| compound | symmetry | theory | mixing enthalpy with respect to P63mc GaAs and P63mc GaSb [meV per atom] |
|---|---|---|---|
| Ga4SbAs3 | Cm, monoclinic | HSE06 hybrid DFT | 28.35 |
| Ga2SbAs | Cm, monoclinic | optPBE-vdW | 28.52 |